Computed values

Pb2STe in C2/m, R-3m order; DFT-PBEsol; volume: 29.3 Å³/atom
monoclinic Pt3NiGeSi3 in Pm, No. 6, uniaxially strained by +2% along [001]; DFT-PBEsol; volume: 14.6 Å³/atom